| crystal | system | method | remark | result |
|---|---|---|---|---|
| neutral Ne atom interacting with a neutral Co atom in vacuum | b = 0 trajectory on the lowest electronic state found, as a function of relative translational energy | scalar-relativistic Hartree-Fock | not checked against measurements | classical turning point at 1 eV 2.079 Å; classical turning point at 3 eV 1.664 Å; classical turning point at 10 eV 1.348 Å; classical turning point at 30 eV 1.103 Å; classical turning point at 100 eV 0.831 Å; classical turning point at 300 eV 0.596 Å |
| an isolated pair of neutral Li and Ag atoms | lowest electronic state found, head-on collision, by centre-of-mass energy | scalar-relativistic PBE0 | not checked against measurements | classical turning point at 1000 eV 0.3255 Å; classical turning point at 3000 eV 0.1928 Å |
| neutral Zr atom interacting with a neutral Sn atom in vacuum | b = 0 trajectory on the lowest electronic state found, as a function of relative translational energy | scalar-relativistic r2SCAN | not checked against measurements; r2SCAN's free Zr atom has a configuration that isn't the lowest in CCSD(T) | classical turning point at 1 eV 2.085 Å; classical turning point at 3 eV 1.976 Å; classical turning point at 10 eV 1.769 Å; classical turning point at 30 eV 1.516 Å; classical turning point at 100 eV 1.212 Å |
| neutral He atom interacting with a neutral Tc atom in vacuum | b = 0 trajectory on the lowest electronic state found, as a function of relative translational energy | scalar-relativistic LDA | not checked against measurements | classical turning point at 1 eV 1.569 Å; classical turning point at 3 eV 1.311 Å; classical turning point at 10 eV 1.084 Å; classical turning point at 30 eV 0.865 Å; classical turning point at 100 eV 0.628 Å; classical turning point at 300 eV 0.4412 Å |
| neutral Tc atom interacting with a neutral Cd atom in vacuum | b = 0 trajectory on the lowest electronic state found, as a function of relative translational energy | scalar-relativistic LDA | not checked against measurements | classical turning point at 1 eV 2.100 Å; classical turning point at 3 eV 1.947 Å; classical turning point at 10 eV 1.723 Å; classical turning point at 30 eV 1.471 Å; classical turning point at 100 eV 1.177 Å; classical turning point at 300 eV 0.929 Å |
| neutral Kr atom interacting with a neutral Tl atom in vacuum | b = 0 trajectory on the lowest electronic state found, as a function of relative translational energy | scalar-relativistic CCSD(T) | not checked against measurements | classical turning point at 300 eV 0.971 Å; classical turning point at 1000 eV 0.718 Å; classical turning point at 3000 eV 0.522 Å |
| neutral N atom interacting with a neutral Fe atom in vacuum | b = 0 trajectory on the lowest electronic state found, as a function of relative translational energy | scalar-relativistic CCSD(T) | not checked against measurements | classical turning point at 1 eV 1.249 Å; classical turning point at 3 eV 1.183 Å; classical turning point at 10 eV 1.057 Å; classical turning point at 30 eV 0.895 Å; classical turning point at 100 eV 0.702 Å; classical turning point at 300 eV 0.537 Å |
| neutral K atom interacting with a neutral Sb atom in vacuum | b = 0 trajectory on the lowest electronic state found, as a function of relative translational energy | scalar-relativistic r2SCAN | not checked against measurements | classical turning point at 1 eV 2.349 Å; classical turning point at 3 eV 2.122 Å; classical turning point at 10 eV 1.759 Å; classical turning point at 30 eV 1.459 Å; classical turning point at 100 eV 1.139 Å; classical turning point at 300 eV 0.851 Å |
| neutral Nb atom interacting with a neutral Hg atom in vacuum | b = 0 trajectory on the lowest electronic state found, as a function of relative translational energy | scalar-relativistic r2SCAN | not checked against measurements | classical turning point at 1000 eV 0.735 Å; classical turning point at 3000 eV 0.536 Å |
| neutral Co atom interacting with a neutral Ru atom in vacuum | b = 0 trajectory on the lowest electronic state found, as a function of relative translational energy | scalar-relativistic MP2 | not checked against measurements; far from CCSD(T), as second order isn't enough | classical turning point at 30 eV 1.209 Å |
| an isolated pair of neutral Na and Sc atoms | lowest electronic state found, head-on collision, by centre-of-mass energy | scalar-relativistic r2SCAN | not checked against measurements | classical turning point at 1 eV 2.097 Å; classical turning point at 3 eV 1.799 Å; classical turning point at 10 eV 1.469 Å; classical turning point at 30 eV 1.183 Å; classical turning point at 100 eV 0.860 Å; classical turning point at 300 eV 0.608 Å |
| neutral Sn atom interacting with a neutral Os atom in vacuum | b = 0 trajectory on the lowest electronic state found, as a function of relative translational energy | scalar-relativistic LDA | not checked against measurements | classical turning point at 300 eV 0.991 Å; classical turning point at 1000 eV 0.746 Å; classical turning point at 3000 eV 0.551 Å |
| neutral Si atom interacting with a neutral Tl atom in vacuum | b = 0 trajectory on the lowest electronic state found, as a function of relative translational energy | scalar-relativistic Hartree-Fock | not checked against measurements | classical turning point at 300 eV 0.834 Å; classical turning point at 1000 eV 0.588 Å; classical turning point at 3000 eV 0.4093 Å |
| an isolated pair of neutral N and Tl atoms | lowest electronic state found, head-on collision, by centre-of-mass energy | scalar-relativistic CCSD(T) | not checked against measurements; lacks spin-orbit coupling, which matters here | classical turning point at 1 eV 1.676 Å; classical turning point at 3 eV 1.553 Å; classical turning point at 10 eV 1.365 Å; classical turning point at 30 eV 1.159 Å; classical turning point at 100 eV 0.911 Å |
| neutral C atom interacting with a neutral Zn atom in vacuum | b = 0 trajectory on the lowest electronic state found, as a function of relative translational energy | scalar-relativistic PBE0 | not checked against measurements | classical turning point at 1000 eV 0.3532 Å; classical turning point at 3000 eV 0.217 Å |
| neutral O atom interacting with a neutral Ni atom in vacuum | b = 0 trajectory on the lowest electronic state found, as a function of relative translational energy | scalar-relativistic r2SCAN | not checked against measurements | classical turning point at 1000 eV 0.3827 Å; classical turning point at 3000 eV 0.2392 Å |
| neutral Na atom interacting with a neutral Bi atom in vacuum | b = 0 trajectory on the lowest electronic state found, as a function of relative translational energy | scalar-relativistic ωB97M-V | not checked against measurements; lacks spin-orbit coupling, which matters here | classical turning point at 1 eV 2.157 Å; classical turning point at 3 eV 1.972 Å; classical turning point at 10 eV 1.644 Å; classical turning point at 30 eV 1.338 Å; classical turning point at 100 eV 1.046 Å |
| neutral B atom interacting with a neutral Rh atom in vacuum | b = 0 trajectory on the lowest electronic state found, as a function of relative translational energy | scalar-relativistic CCSD(T) | not checked against measurements | classical turning point at 1 eV 1.264 Å; classical turning point at 3 eV 1.222 Å; classical turning point at 10 eV 1.123 Å; classical turning point at 30 eV 0.978 Å; classical turning point at 100 eV 0.783 Å; classical turning point at 300 eV 0.581 Å |
| neutral Cd atom interacting with a neutral La atom in vacuum | b = 0 trajectory on the lowest electronic state found, as a function of relative translational energy | scalar-relativistic MP2 | not checked against measurements; less sure, as one determinant describes the pair poorly | classical turning point at 3 eV 2.217 Å |
| neutral Ta atom interacting with a second neutral Ta atom in vacuum | b = 0 trajectory on the lowest electronic state found, as a function of relative translational energy | scalar-relativistic LDA | not checked against measurements | classical turning point at 300 eV 0.966 Å; classical turning point at 1000 eV 0.749 Å; classical turning point at 3000 eV 0.573 Å |
| neutral He atom interacting with a neutral Sb atom in vacuum | b = 0 trajectory on the lowest electronic state found, as a function of relative translational energy | scalar-relativistic Hartree-Fock | not checked against measurements | classical turning point at 1000 eV 0.2857 Å; classical turning point at 3000 eV 0.1624 Å |
| neutral Br atom interacting with a neutral Mo atom in vacuum | b = 0 trajectory on the lowest electronic state found, as a function of relative translational energy | scalar-relativistic LDA | not checked against measurements | classical turning point at 1000 eV 0.631 Å; classical turning point at 3000 eV 0.4555 Å |
| neutral Co atom interacting with a neutral Se atom in vacuum | b = 0 trajectory on the lowest electronic state found, as a function of relative translational energy | scalar-relativistic MP2 | not checked against measurements | classical turning point at 3 eV 1.581 Å; classical turning point at 10 eV 1.427 Å; classical turning point at 30 eV 1.232 Å |
| neutral Ti atom interacting with a neutral Se atom in vacuum | b = 0 trajectory on the lowest electronic state found, as a function of relative translational energy | scalar-relativistic MP2 | not checked against measurements; less sure, as one determinant describes the pair poorly | classical turning point at 100 eV 1.027 Å |
| neutral H atom interacting with a neutral Ge atom in vacuum | b = 0 trajectory on the lowest electronic state found, as a function of relative translational energy | scalar-relativistic PBE0 | not checked against measurements | classical turning point at 1000 eV 0.1647 Å; classical turning point at 3000 eV 0.0843 Å |
| an isolated pair of neutral H and Ti atoms | lowest electronic state found, head-on collision, by centre-of-mass energy | scalar-relativistic MP2 | not checked against measurements | classical turning point at 1000 eV 0.1412 Å; classical turning point at 3000 eV 0.0678 Å |
| neutral Mg atom interacting with a neutral Tc atom in vacuum | b = 0 trajectory on the lowest electronic state found, as a function of relative translational energy | scalar-relativistic LDA | not checked against measurements | classical turning point at 1000 eV 0.502 Å; classical turning point at 3000 eV 0.3316 Å |
| neutral S atom interacting with a neutral Ni atom in vacuum | b = 0 trajectory on the lowest electronic state found, as a function of relative translational energy | scalar-relativistic ωB97M-V | not checked against measurements | classical turning point at 1 eV 1.511 Å; classical turning point at 3 eV 1.448 Å; classical turning point at 10 eV 1.309 Å; classical turning point at 30 eV 1.118 Å; classical turning point at 100 eV 0.878 Å; classical turning point at 300 eV 0.684 Å |
| neutral Be atom interacting with a neutral Bi atom in vacuum | b = 0 trajectory on the lowest electronic state found, as a function of relative translational energy | scalar-relativistic MP2 | not checked against measurements; lacks spin-orbit coupling, which matters here | classical turning point at 1 eV 1.859 Å; classical turning point at 3 eV 1.684 Å; classical turning point at 10 eV 1.438 Å; classical turning point at 30 eV 1.151 Å; classical turning point at 100 eV 0.858 Å |
| neutral Ti atom interacting with a neutral Co atom in vacuum | b = 0 trajectory on the lowest electronic state found, as a function of relative translational energy | scalar-relativistic PBE0 | not checked against measurements | classical turning point at 1000 eV 0.509 Å; classical turning point at 3000 eV 0.3447 Å |
| an isolated pair of neutral V and Hg atoms | lowest electronic state found, head-on collision, by centre-of-mass energy | scalar-relativistic Hartree-Fock | not checked against measurements | classical turning point at 1 eV 2.555 Å; classical turning point at 3 eV 2.155 Å; classical turning point at 10 eV 1.784 Å; classical turning point at 30 eV 1.462 Å; classical turning point at 100 eV 1.134 Å; classical turning point at 300 eV 0.880 Å |
| an isolated pair of neutral N and V atoms | lowest electronic state found, head-on collision, by centre-of-mass energy | scalar-relativistic ωB97M-V | not checked against measurements | classical turning point at 1000 eV 0.3473 Å; classical turning point at 3000 eV 0.2142 Å |